DFT results

SrNiAl4 (Pmma) / r²SCAN / avg. Bader vol. (Sr) 19.7 Å³ / avg. Bader vol. (Ni) 31.0 Å³ / avg. Bader vol. (Al) 15.9 Å³
MgTiPdPt (No. 216) / r²SCAN / avg. Bader vol. (Mg) 5.1 Å³ / avg. Bader vol. (Ti) 9.8 Å³ / avg. Bader vol. (Pd) 21.2 Å³ / avg. Bader vol. (Pt) 26.1 Å³
K₂SiS₃ (No. 2) / r²SCAN+rVV10 / avg. Bader vol. (K) 21.7 Å³ / avg. Bader vol. (Si) 5.9 Å³ / avg. Bader vol. (S) 36.6 Å³
La2NiZnC (P4/mmm) / r²SCAN / avg. Bader vol. (La) 23.6 Å³ / avg. Bader vol. (Ni) 17.8 Å³ / avg. Bader vol. (Zn) 27.2 Å³ / avg. Bader vol. (C) 13.6 Å³
A15 V3Sb (Pm-3n) / r²SCAN / avg. Bader vol. (V) 12.2 Å³ / avg. Bader vol. (Sb) 22.5 Å³
Cs₂LiAgSe₂ (No. 72) / r²SCAN+rVV10 / avg. Bader vol. (Cs) 37.0 Å³ / avg. Bader vol. (Li) 3.9 Å³ / avg. Bader vol. (Ag) 20.9 Å³ / avg. Bader vol. (Se) 37.6 Å³
CrNi₆Ag (No. 123) / r²SCAN / avg. Bader vol. (Cr) 9.7 Å³ / avg. Bader vol. (Ni) 11.4 Å³ / avg. Bader vol. (Ag) 14.4 Å³
ZnFeF₄ (No. 65) / r²SCAN+U / avg. Bader vol. (Zn) 8.7 Å³ / avg. Bader vol. (Fe) 9.6 Å³ / avg. Bader vol. (F) 13.2 Å³
C₁₁H₁₁NO₅Zn (No. 2) / r²SCAN+rVV10 / avg. Bader vol. (N) 11.4 Å³ / avg. Bader vol. (H) 6.4 Å³ / avg. Bader vol. (Zn) 9.4 Å³ / avg. Bader vol. (C) 9.4 Å³ / avg. Bader vol. (O) 15.8 Å³
K₃MoO(SH)S₃ (No. 31) / r²SCAN+rVV10 / avg. Bader vol. (K) 20.8 Å³ / avg. Bader vol. (Mo) 13.6 Å³ / avg. Bader vol. (O) 16.6 Å³ / avg. Bader vol. (H) 6.3 Å³ / avg. Bader vol. (S) 35.6 Å³
CsKSnTeSe₂ (No. 2) / r²SCAN+rVV10 / avg. Bader vol. (Cs) 40.2 Å³ / avg. Bader vol. (K) 23.3 Å³ / avg. Bader vol. (Sn) 23.2 Å³ / avg. Bader vol. (Te) 49.0 Å³ / avg. Bader vol. (Se) 46.4 Å³
La₂PtAuZn₄ (No. 38) / r²SCAN / avg. Bader vol. (La) 21.7 Å³ / avg. Bader vol. (Pt) 25.3 Å³ / avg. Bader vol. (Au) 24.9 Å³ / avg. Bader vol. (Zn) 16.9 Å³
SrCaSnN (No. 63) / r²SCAN / avg. Bader vol. (Sr) 20.1 Å³ / avg. Bader vol. (Ca) 14.3 Å³ / avg. Bader vol. (Sn) 39.2 Å³ / avg. Bader vol. (N) 21.5 Å³
Rb₃LiPa₂S₆ (No. 12) / r²SCAN+rVV10 / avg. Bader vol. (Rb) 27.5 Å³ / avg. Bader vol. (Li) 4.4 Å³ / avg. Bader vol. (Pa) 20.5 Å³ / avg. Bader vol. (S) 34.0 Å³
CaI₂ (No. 164) / r²SCAN+rVV10 / avg. Bader vol. (Ca) 14.5 Å³ / avg. Bader vol. (I) 52.6 Å³
La2Pd3CuAs4 (P-4m2) / r²SCAN / avg. Bader vol. (La) 21.8 Å³ / avg. Bader vol. (Pd) 18.8 Å³ / avg. Bader vol. (Cu) 14.4 Å³ / avg. Bader vol. (As) 20.1 Å³